Computed values

crystal, space group, system, functional, remark, result
SrMo2Si2C, #123, -, PBEsol, -, bulk modulus 155 GPa
PtCuAl2, #67, -, LDA, doubtful: it includes the strain energy of another functional's geometry, energy of formation -0.63 eV/atom
ordered Cd0.5Hg0.5Te, #115, 2 + 2 superlattice, r²SCAN, -, volume 35.4 Å³/atom
SrO4, C2/c, -, vdW-DF2, -, volume 13.3 Å³/atom
LaAgZn2, #216, -, MS2, -, energy of formation -0.20 eV/atom
Mg2V2IBr7, Cm, -, r2SCAN+D3(BJ), not the ground state, volume 27.1 Å³/atom
NbCo, #123, -, HSE06, -, volume 13.6 Å³/atom
Ti2GaSn, #119, -, HSE06, -, bulk modulus 124 GPa
FeCr2S4, #12, -, PBEsol, -, density of states within about 0.2 eV of the Fermi level 0.657 states/eV per atom
Cs4ZnP2, #166, -, PBEsol+D3(BJ), -, calculated smallest direct gap 1.106 eV
InGa3Te3S, P3m1, +2% biaxial strain in the (0001) plane, HSE06+D3, -, "calculated smallest direct gap 0.966 eV; energy relative to the unstrained cell 6.311 meV/atom; mean in-plane stress, positive in tension 1.585 GPa"
KNa2P, #225, -, LDA, -, elastic constant C44 20.98 GPa; Poisson's ratio (Hill average) 0.243; longitudinal speed of sound in a polycrystal 4.882 km/s; transverse speed of sound in a polycrystal 2.846 km/s; elastic Debye temperature 337.3 K